First-principles data

According to r2SCAN+rVV10, Br6 Ca3 Sb1 (P-3m1, #164) has a magnetic moment of 0.00 μB per atom.
At the r2SCAN+U level, BeMoO4 (I-4) shows a magnetic moment of 0.00 μB per atom.
At the DFT-PBE level, V3GaB4 (vanadium gallium boride) (P-6m2, #187) shows a magnetic moment of 0.00 μB per atom.
At the r2SCAN+U level, cobalt(II) hexafluorosilicate (C2/m, #12) shows a magnetic moment of 0.00 μB per atom.
At the r2SCAN+rVV10 level, Ag2 I1 Na1 Se1 (Fmm2, #42) shows a magnetic moment of 0.00 μB per atom.
At the r2SCAN+U level, Cs2MnVF6 (cesium manganese vanadium fluoride) (P4/mmm, #123) shows a magnetic moment of 0.00 μB per atom.
At the r2SCAN+rVV10 level, cesium tetrafluoroaluminate (P-62m, #189) shows a magnetic moment of 0.00 μB per atom.
At the DFT-r2SCAN level, Ag2 I6 Te1 (Fdd2, #43) shows a magnetic moment of 0.00 μB per atom.
At the r2SCAN+rVV10 level, TiP2S6 (R3) shows a magnetic moment of 0.00 μB per atom.
At the DFT-r2SCAN level, YRhPb (P-62m) shows a magnetic moment of 0.00 μB per atom.
According to DFT-r2SCAN, Tl2MnVCl6 (thallium manganese vanadium chloride) (Fm-3m, #225) has a magnetic moment of 0.00 μB per atom.
According to r2SCAN+rVV10, Bi1 Sb3 Te6 (R3m, #160) has a magnetic moment of 0.00 μB per atom.
According to DFT-HSE06, CaY2ThO6 (calcium yttrium thorium oxide) (P-3m1, #164) has a magnetic moment of 0.00 μB per atom.
According to r2SCAN+rVV10, SrHgCl4 (strontium mercury chloride) (I41/a, #88) has a magnetic moment of 0.00 μB per atom.
According to r2SCAN0, cesium hexafluorophosphate (Pa-3, #205) has a magnetic moment of 0.00 μB per atom.
At the DFT-PBE level, CrSeF (I4/m) shows a magnetic moment of 1.00 μB per atom.
According to DFT-r2SCAN, Al1 B2 Na1 O5 (Cc, #9) has a magnetic moment of 0.00 μB per atom.
At the DFT-r2SCAN level, PbMg2O4 (lead magnesium oxide) (Imma, #74) shows a magnetic moment of 0.00 μB per atom.
According to DFT-PBE, silver chromium disulfide (C2/m, #12) has a magnetic moment of 0.00 μB per atom.
According to DFT-r2SCAN, Ni5Be5P (nickel beryllium phosphide) (R3m, #160) has a magnetic moment of 0.00 μB per atom.
According to DFT-r2SCAN, PtBS3 (R-3) has a magnetic moment of 0.00 μB per atom.
According to DFT-r2SCAN, CsRbNa2O2 (cesium rubidium sodium oxide) (P4/nmm, #129) has a magnetic moment of 0.00 μB per atom.
According to DFT-r2SCAN, the Mn-Be compound MnBe (Pm-3m, #221) has a magnetic moment of 1.39 μB per atom.
According to DFT-r2SCAN, Ni3Hg2S2 (nickel mercury sulfide) (R-3m, #166) has a magnetic moment of 0.00 μB per atom.